Calculated properties

[LAK on r2SCAN geometries] amorphous 3:1:1 indium-gallium-zinc oxide, O atom (bonded to 3 In and 1 Zn; 2.56 Å from the defect) at an O vacancy with one H 2.2 Å away (charge -1; as H on metal; the missing O was bonded to 4 In; the metals nearest to the vacant site are In at 1.8 Å, In at 2.0 Å, In at 2.4 Å, In at 2.6 Å and In at 3.7 Å) (remark: such values missed their lab check; a learned potential made the glass; it may ionize in a larger cell; metals trap two of the electrons, and in HSE06 such forms are almost never as stable as charge +1): quadrupole coupling C_Q of ¹⁷O = 2.32 MHz
[r2SCAN on r2SCAN+rVV10 geometries] pristine Rh(111), C atom (in CO; bonded to O, and to 3 Rh of the surface; one of 2 alike) of the adsorbed product of the step Co(C5H5)(CO)* → Co(C5H5)* + CO* (earlier: CoCp(CO)2 dissociates at its bond to CO), surface coverage 1.01 nm⁻² (remark: may be in another magnetic state; the product may have lower forms): Bader charge of C (ground state) = 0.75 e, Bader charge of C (with the core hole, counting its charge) = 0.05 e, adsorbate's gain of Bader electrons with the core hole (which overstates the charge transfer) = 1.17
[r2SCAN meta-GGA] α-Al2O3 (R-3c, no. 167), point defect Au_Al, spin state with total moment 1 μB for defect charge -1 and 0 μB for defect charge -2 (remark: such values missed their lab check): relaxation energy (charge -1, from the geometry of charge -2) = 1.38 eV, Huang Rhys factor (charge -1, from the geometry of charge -2) = 60, effective phonon energy (charge -1, along the -1/-2 configuration coordinate) = 17 meV, relaxation energy (charge -2, from the geometry of charge -1) = 1.67 eV, Huang Rhys factor (charge -2, from the geometry of charge -1) = 77, effective phonon energy (charge -2, along the -1/-2 configuration coordinate) = 17 meV
[r2SCAN meta-GGA] amorphous InGaZnO4, O atom (bonded to 3 In and 1 Zn; 3.96 Å from the defect) at interstitial H (charge +1; as a hydroxyl; nearest metals Ga at 2.6 Å, In at 2.7 Å, In at 2.7 Å, Ga at 3.0 Å and Zn at 3.4 Å) (remark: not checked against measurements; a learned potential made the glass; includes a lasting rearrangement of the glass; without the cell's charged background, about 0.2 eV higher per unit of positive charge; with the core hole its sign may differ): initial-state O 1s binding-energy shift (relative to its element's mean in the defect-free film) = -0.15 eV, initial-state O 1s binding-energy shift (relative to the same atom without the defect) = -0.03 eV
[RPBE//r2SCAN+rVV10] bare Ge(100), with buckled dimers (p(2×2)), reaction Ti(NMe2)4 → Ti(NMe2)3* + NMe2* (dissociative adsorption), 1.28 nm² cell (remark: r2SCAN+rVV10 missed its lab check on barriers; a higher saddle may lie on the way; the saddle covers only a later part of the step): transition-state energy (relative to the separated reactants) = 0.69 eV
[LAK + Landauer transport] O at the Σ5 (310)[001] symmetric tilt grain boundary of Ir (fcc), interstitial solute, 1.07×10¹⁴ atoms/cm² (remark: the same calculation in r2SCAN missed its lab check on pure metals' clean boundaries; may not be converged): specific resistance added to the clean boundary's = -0.035 fΩ m²
[r2SCAN+rVV10] polar orthorhombic (Pca21) Hf0.5Zr0.5O2 with Ca on 6.25% of the cation sites and compensating vacancies on 3.12% of the O sites, (001)-oriented film at 0% epitaxial strain, biaxial, one Hf15Zr15Ca2O62 special quasirandom structure, uniform switching through the Pbcm phase, oxygen ions passing through the cation planes: volume per cation site (at the transition state) = 33.25 Å³, calculated band gap (at the transition state) = 3.89 eV
[r2SCAN meta-GGA] Sb at the Σ13 (510)[001] symmetric tilt grain boundary in bcc Mo, most stable site, solute coverage of 1 atom per 0.76 nm²: shortest Sb-Mo distance from the solute = 2.97 Å, Bader charge of the Sb solute = -0.46 e, Voronoi volume of the Sb solute = 20.2 Å³
[r2SCAN on HSE06 geometries] alpha-quartz SiO2, nearest-neighbor S_O–Mg_Si pair, charge -1, spin 1/2, about C1 symmetry, nucleus: O with 2 Si at 1.61 Å, 3.08 Å from the atom with the most spin (remark: in a test radical the isotropic part was over 25% off the all-electron value): isotropic ¹⁷O hyperfine coupling a = -2.82 MHz, axial ¹⁷O hyperfine coupling b (A∥ = a + 2b) = -2.00 MHz
[TASK on r2SCAN+rVV10 geometries] wurtzite Al0.67Sc0.33N(0001) film sandwiched between two Mo(110) electrodes under short-circuit boundary conditions, 8 cation planes thick, ordered alloy with zigzag chains of the rarer cation, bcc Mo strained to fit the film, abrupt single-domain model, with Al in place of the metal of the electrode's first plane at its top interface, polarized toward the top interface (remark: the same calculation in HSE06 missed its lab check; an electrode reconstructed): electron barrier (interface that the polarization points away from) = 1.38 eV, electron barrier (interface that the polarization points toward) = 1.77 eV, hole barrier (interface that the polarization points away from) = 2.61 eV, hole barrier (interface that the polarization points toward) = 2.22 eV
[RPBE] Au substituting for Cu at the Σ5 (310)[001] symmetric tilt grain boundary in fcc Cu, one Au atom per 0.20 nm² of boundary, pulled along its normal at 0 K with the lateral lattice held, 40-site bicrystal 3.6 Å across at its narrowest with boundaries 12 Å apart, strain counted from the clean bicrystal's length, tension positive (remark: not fully relaxed): normal stress (at 18% strain) = 7.6 GPa
[ωB97M-V/SMD//B3LYP-D4] Ge–Ge bond rupture on HF2⁻ attack in aqueous medium (germanium represented by the cluster Ge(GeH3)(OH)2–GeH3), no explicit water beyond the model, etchant concentration 1 mol·L⁻¹, associative mechanism (remark: this method missed its lab check; with so few waters the barrier may be far off; ωB97M-V's barriers for Ge and SiGe are far above those from measured etch rates): gas-phase electronic part of the Gibbs energy barrier at 25 °C = -50.4 kJ/mol, continuum solvation part of the Gibbs energy barrier at 25 °C = 128.7 kJ/mol, zero-point part of the Gibbs energy barrier at 25 °C = -11.9 kJ/mol, thermal enthalpy part of the Gibbs energy barrier at 25 °C = 2.3 kJ/mol, entropic (-TΔS) part of the Gibbs energy barrier at 25 °C = 32.9 kJ/mol
[ωB97M-V//ωB97X-D3(BJ)] exchange reaction GeH4(g) + Al(CH3)2Cl(g) → GeH3Cl(g) + AlH(CH3)2(g) (remark: not checked against measurements): reaction enthalpy at 298 K = 106.9 kJ/mol, Gibbs energy of reaction at 100 °C and 1 bar = 101.4 kJ/mol, Gibbs energy of reaction at 200 °C and 1 bar = 99.9 kJ/mol, Gibbs energy of reaction at 300 °C and 1 bar = 98.2 kJ/mol, Gibbs energy of reaction at 400 °C and 1 bar = 96.6 kJ/mol
[HISS] O vacancy close to the Si(001)/HfSiO4 interface, d = 1.2 Å into a-HfSiO4 from the lower Si(001) interface (interface 2), site bonded to 1×Hf + 1×Si (remark: one site in one model; one charge is only metastable; not converged with the cell's size; a lower structure may be missing; the same calculation in HSE06 missed its lab check): transition level above valence band of Si (+2/0) = -0.01 eV
[r2SCAN meta-GGA] AlSb (F-43m) with Be on 1.56% of the Al sites (2.7×10²⁰ cm⁻³), periodic array of neutral dopants, at the undoped r2SCAN+rVV10 lattice, no spin-orbit coupling (remark: the same calculation in HSE06 missed its lab check): calculated change in the band gap on doping (between the host-like band edges) = -0.015 eV
[r2SCAN+rVV10//rev-vdW-DF2] reaction Ni(CH2CHCH2)Cp(g) + 21 O3(g) → Ni(s) + 8 CO2(g) + 21 O2(g) + 5 H2O(g) (remark: this method missed its lab check, putting depositions too far uphill): electronic reaction energy = -82.38 eV, reaction free energy with each gas at 1 bar (200 °C) = -90.13 eV, reaction free energy with each gas at 1 bar (300 °C) = -91.84 eV, reaction free energy with each gas at 1 bar (400 °C) = -93.50 eV
[LAK on r2SCAN geometries] indium zinc oxide (amorphous, 5 In per 1 Zn), O atom (bonded to 3 In; 2.88 Å from the defect) at interstitial H (charge +1; as a hydroxyl; nearest metals In at 2.5 Å, In at 2.6 Å, In at 2.7 Å, In at 2.8 Å and Zn at 2.9 Å) (remark: such values missed their lab check; a learned potential made the glass): quadrupole coupling C_Q of ¹⁷O = 4.68 MHz
[RPBE] Co (Fm-3m, no. 225), point defect S_i, ferromagnetic phase, S at its ground-state site, 6 Co in its first shell, S2 gas as the sulfur source (remark: not checked against measurements): solution energy (without zero-point energy) = 1.39 eV, solution energy (with zero-point energy) = 1.45 eV
[HSE06 hybrid DFT] carbon at an interstitial site near the interface of nitrided SiO2 with the polar basal faces of 4H-SiC, 2.2 Å into the amorphous SiO2 from interface 2, the C face, (000-1), of 4H-SiC against nitrided SiO2, bonded to 1 O + 1 Si at charge +2, bonded to 1 O + 2 Si at charge -2 (remark: one site in one model; one charge is only metastable; includes a wider rearrangement of the stack; its rebonding leaves an atom further out short of a bond; the defect moves or rebonds away from this site; not converged with the cell's size; this method missed its lab check; includes rebonding): mass-weighted displacement ΔQ between the charge states (0/-2) = 9.7 amu^½ Å
[HSE06 on r2SCAN geometries] Mo interstitial in a-Ge2As3Se5, q = 0, mean over supercells (remark: not checked against measurements; a learned potential made the glass; charge or spin leaves the guest in some cells; the guest binds to a flaw of the glass in some cells; a lower path may be missing; an electronic state is unsure; a saddle is unconfirmed): barrier to migrate 10 Å from its lowest site = 2.57 eV
[PBEsol on HSE06 geometries] rutile SnO2, point defect Mn_Sn, charge +1, spin 2, about C2v symmetry, nucleus: Sn with 6 O at 2.02 to 2.25 Å, 3.94 Å from the atom with the most spin, mean of 2 alike (remark: the isotropic part lacks core polarization): isotropic ¹¹⁹Sn hyperfine coupling a = 23.8 MHz, axial ¹¹⁹Sn hyperfine coupling b (A∥ = a + 2b) = 0.52 MHz
[r2SCAN+rVV10] Si0.5Ge0.5(100) with each dimer bearing OH at its Si end and H at its Ge end, on alternating sides from dimer to dimer along the row, gain peak (mostly the symmetric C-H stretch of CH3 bonded to Si; the lower in wavenumber of 2 such) in the infrared difference spectrum (after less before, reacting groups only, field normal to the surface, 20 cm-1 line width) of the step O-H* + SiMe3(NMe2) → O-SiMe3* + HNMe2, simulation cell of 1.2 nm² (remark: one random arrangement of the alloy; the product may have lower forms): harmonic wavenumber = 2992 cm-1
[HSE06-D3(BJ) on r2SCAN+rVV10 geometries] a parallel bilayer of CdCl2 on HfSe2 in AbC CaB stacking, sites lettered from the bottom, anions in capitals, strained to a common lattice (remark: not checked against measurements; sensitive to the layer spacing, which this method didn't relax): energy relative to AbC AbC stacking = 92.24 meV per unit cell
[rev-vdW-DF2//r2SCAN+rVV10] thiophene adsorbed on Si(111), with one H on each top Si atom, not dissociated, surface concentration 0.87E14 cm-2 (remark: not checked against measurements): adsorption energy (negative if bound) = -0.31 eV